Calculated properties

Q: What does r2SCAN give for Ge₄Ir₃Pd in Pm, monoclinic?
A: The shortest Ir–Ge bond length is 2.45 Å and the shortest Pd–Ge bond length is 2.48 Å.

Task: estimate the r2SCAN result for Al₈MgY₃ in P3m1, trigonal.
Answer: shortest Al–Al distance 2.69 Å, shortest Y–Al bond length 3.19 Å and shortest Mg–Al bond length 3.21 Å

Q: What does r2SCAN give for CuMn₂Zn₁₂ in Pmmm, orthorhombic?
A: The shortest Zn–Zn distance is 2.42 Å, the shortest Cu–Zn bond length is 2.48 Å and the shortest Mn–Mn distance is 2.73 Å.

Task: estimate the r2SCAN result for IrOSc₃ in Pm3̄m, cubic.
Answer: shortest Sc–O bond length 2.15 Å and shortest Sc–Ir bond length 3.03 Å

Q: What does r2SCAN give for Mg3Pd2Sn in P4/mmm?
A: The shortest Mg–Pd bond length is 2.72 Å and the shortest Sn–Sn distance is 3.11 Å.

Q: What does r2SCAN give for B₃Be₃F₄LiO₉Sr₃ in R3m, rhombohedral?
A: The shortest B–O bond length is 1.37 Å, the shortest Be–O bond length is 1.59 Å, the shortest Be–F bond length is 1.66 Å, the shortest Li–F bond length is 1.82 Å and the shortest Sr–F bond length is 2.43 Å.

Q: What does r2SCAN give for Au₈Cu₆Ga in R3̄, rhombohedral?
A: The shortest Cu–Ga bond length is 2.47 Å and the shortest Cu–Au bond length is 2.60 Å.

Q: What does r2SCAN give for CCr₄NZn₂ in P3̄m1, trigonal?
A: The shortest Cr–C bond length is 1.97 Å, the shortest Cr–N bond length is 2.02 Å and the shortest Cr–Zn bond length is 2.70 Å.

Q: What does r2SCAN give for BrMoO₄Pr in P1̄, triclinic?
A: The shortest Mo–O bond length is 1.74 Å, the shortest Pr–O bond length is 2.42 Å and the shortest Pr–Br bond length is 3.00 Å.

Q: What does r2SCAN give for Cu₂Ge₂LaY in P3̄m1, trigonal?
A: The shortest Cu–Ge bond length is 2.45 Å, the shortest Y–Cu bond length is 3.03 Å and the shortest La–Ge bond length is 3.21 Å.

Q: What does r2SCAN give for CuPd₂W in R3m, rhombohedral?
A: The shortest Pd–Cu bond length is 2.65 Å and the shortest W–Pd bond length is 2.72 Å.

Task: estimate the r2SCAN result for NbVSn4 in I4/mcm.
Answer: shortest Nb–V bond length 2.83 Å and shortest V–Sn bond length 2.88 Å

Q: What does r2SCAN give for AlLiO₈Se₂ in C2/m, monoclinic?
A: The shortest Se–O bond length is 1.60 Å, the shortest Al–O bond length is 1.85 Å and the shortest Li–O bond length is 1.98 Å.

Task: estimate the r2SCAN result for Ga₃La₂Pd₅ in Ibam, orthorhombic.
Answer: shortest Pd–Ga bond length 2.51 Å and shortest La–Pd bond length 2.97 Å

Q: What does r2SCAN+rVV10 give for Y8AuSb3Te4 in R-3m?
A: The shortest Y–Au bond length is 2.92 Å, the shortest Y–Sb bond length is 3.02 Å and the shortest Y–Te bond length is 3.11 Å.

Task: estimate the r2SCAN result for Au₃La₂PtZn₄ in P4̄m2, tetragonal.
Answer: shortest Au–Zn bond length 2.51 Å, shortest Pt–Zn bond length 2.56 Å and shortest La–Pt bond length 3.29 Å